DFT results

## methylated amorphous SiO₂ as a model for SiOCH, with 2.8 Si–CH₃ nm⁻² and 1.4 OH nm⁻², reaction O-H* + BuCCH → O-(BuCCH·H)* (BuCCH = 1-hexyne), 1.45 nm² supercell
r²SCAN+rVV10 results
remark: not checked against measurements; one patch of a glass that a learned potential made; the slab may have a lower form
reaction energy from the separated reactants to the adsorbed products: -1.81 eV

## HfO₂ (amorphous), reaction Hf-O + NH3 → Hf-NH2 + H-O of one molecule with one Hf-O bond, one representative bond, d(Hf–O) = 2.04 Å, forming ∠Hf–O–Hf = 103° and 140°, attacked Hf bound to 6 O, leaving O to 3 Hf
rev-vdW-DF2 on r²SCAN+rVV10 geometries results
remark: barely checked against measurements; a learned potential made the glass; other bonds change too; probably about 0.2 eV too low, to judge by coupled cluster on molecules; the search is unsure in glasses with a metal; includes the molecule's move from another atom, where it may react more easily; the attacked bond doesn't fully break
transition-state energy above the molecule's lowest state beside the bond: 2.31 eV

## Hhfac adsorbed on Rh(111), Hhfac: hexafluoroacetylacetone (enol)
optB88-vdW//rev-vdW-DF2 results
remark: the same calculation in rev-vdW-DF2 missed its lab check on binding energies
adsorption free energy in the harmonic approximation at 200 °C and 10 Pa: -0.48 eV
adsorption free energy in the harmonic approximation at 300 °C and 10 Pa: -0.17 eV
adsorption free energy in the harmonic approximation at 400 °C and 10 Pa: 0.14 eV

## 4H-SiC, Vac_C-N_C associate, 4H polytype, charge -1, Cs symmetry, atom: the defect's N, with 3 Si as neighbours
RPBE at r²SCAN's lattice results
largest wavenumber from the one-atom partial Hessian (rest of the lattice frozen): 699 1/cm

## O at an interstitial site in amorphous In-Ga-Zn oxide (In:Ga:Zn = 2:1:1 at. ratio), site that forms a peroxide in charge state 0, with one O bonded to Ga at 2.05 Å and In at 2.49 and 2.60 Å and the other to In at 2.15 and 2.21 Å, E_F at the CBM, referenced to ½O₂
DD-PBE0 results
remark: a learned potential made the glass; not checked against measurements, and a related check on crystals missed; one site in one model; includes a lasting rearrangement of the glass
charged-state formation energy (q = 0): 0.78 eV

## TiN(100) (clean surface), methoxo(methyl)bis(methylcyclopentadienyl)hafnium adsorbed, 1.16 nm² supercell
optB88-vdW//r²SCAN+rVV10 results
remark: not checked against measurements
non-dissociative adsorption energy (negative if bound): -1.34 eV

## monoclinic ZnGaInO₄ [P2/m], Zn_In center, Ga and Zn ordered in rows, charge +1, spin 1, on the In site with 6 O at a mean 2.19 Å, about Cs symmetry, nucleus: Ga with 5 O at 1.87 to 2.16 Å, 3.92 Å from the atom with the most spin
DD-PBE0 on HSE06 geometries results
e²qQ/h for ⁶⁹Ga: -7.99 MHz
spin density integrated over the atom's Voronoi cell: -0.002 electrons

## reaction Al(hfac)(CH3)2* → Al(hfac)(CH3)* + CH3* on Cu(111), hfac: hexafluoroacetylacetonate
RPBE//rev-vdW-DF2 results
remark: this method puts whole depositions too far uphill
reaction energy at infinite separation of the adsorbed species: 0.50 eV